First-principles data

* vacuum-separated Hf$_{0.5}$Zr$_{0.5}$O$_2$ (010) slab containing 6 cation planes and constructed from the non-centrosymmetric orthorhombic structure (space group Pca2_1), polar axis c, Hf and Zr in alternate planes, in-plane lattice relaxed, with areas as cut, bare: r2SCAN+rVV10 (remark: not checked against measurements) effective coordination number (ECN) in cation layer 1 from the surface, top and bottom averaged 5.4, effective coordination number (ECN) in cation layer 2 from the surface, top and bottom averaged 6.8, effective coordination number (ECN) in cation layer 3 from the surface, top and bottom averaged 6.9
* a free-standing (100) film of 8 cation layers cut from tetragonal (P42/nmc) HfO2, indexed on a 3.6 × 3.6 × 5.2 Å cell, at +1.5% biaxial strain, bare: r2SCAN+rVV10 (remark: not checked against measurements; the film left that phase as it relaxed, and what it became depends on the search) effective coordination number (ECN) in cation layer 1 from the surface, top and bottom averaged 5.5, effective coordination number (ECN) in cation layer 2 from the surface, top and bottom averaged 6.4, effective coordination number (ECN) in cation layer 3 from the surface, top and bottom averaged 6.2, effective coordination number (ECN) in cation layer 4 from the surface, top and bottom averaged 6.3
* a free-standing (111) film of 5 cation layers cut from cubic (Fm-3m) ZrO2, with 2 H2O taken up on each face per 45 Å² cell: r2SCAN+rVV10 (remark: not checked against measurements; the film left that phase as it relaxed, and what it became depends on the search; sensitive to the arrangement of H) effective coordination number CN_eff for cation plane 1, starting from the termination with the higher vacuum level 5.9, effective coordination number CN_eff for cation plane 2, starting from the termination with the higher vacuum level 6.3, effective coordination number CN_eff for cation plane 3, starting from the termination with the higher vacuum level 6.5, effective coordination number CN_eff for cation plane 4, starting from the termination with the higher vacuum level 6.5, effective coordination number CN_eff for cation plane 5, starting from the termination with the higher vacuum level 6.2